Simulation summary

## CsBaAs (P-62m)
PBEsol results
cell volume per atom: 38 Å^3/atom

## C3HClTe3 (P21/c), P = 6 GPa
rVV10 results
cell volume per atom: 19 Å^3/atom

## TiRuCoAl (Pmmm)
LDA results
DOS near EF (about ±0.2 eV): 0.165 states/eV per atom
average electron speed at the Fermi level: 3.303 10⁵ m/s
shear modulus (VRH average): 122.1 GPa
VRH Young's modulus: 311.1 GPa
Voigt-Reuss-Hill Poisson ratio ν_VRH: 0.274
longitudinal sound speed in the polycrystalline material: 7.082 km s⁻¹

## NbSn2S6 (C2/m), using the VSn2S6 cell parameters
r²SCAN+D3(BJ) results
DOS near EF (about ±0.2 eV): 0.211 states/eV per atom
shear modulus (VRH average): 25.34 GPa
VRH Young's modulus: 63.79 GPa
Voigt-Reuss-Hill Poisson ratio ν_VRH: 0.259

## Fe2Co2Pd5Au3 (Cm)
HISS results
net magnetization: 1.1 μB/atom

## Bi2YS4Cl (C2/m)
r²SCAN results
minimum first-shell distance around S: 2.679 Å
first-shell S bond distance (max.): 2.736 Å

## IrAl2BiO8 (Cmmm)
SevenNet-l3i5 (machine-learned potential) results
ΔEf: -1.6 eV atom⁻¹

## Cu2NiO2 (C2/c), up-down-up-down spin configuration
PBEsol+SOC results
net magnetization: 0.0 μB/atom